Simulation summary

Task: estimate the r2SCAN on HSE06 geometries result for the ($\mathrm{Be_{B}}$ + $\mathrm{Be_{B}}$) complex in h-BN [P6$_3$/mmc, hexagonal] (at the measured lattice, charge 0, spin 1, about C1 symmetry, nucleus: B with 3 N at 1.40 to 1.47 Å, 3.13 Å from the atom with the most spin).
Answer: boron-11 quadrupole coupling constant (QCC) 3.75 MHz and net spin within the atom's Voronoi cell -0.017 electrons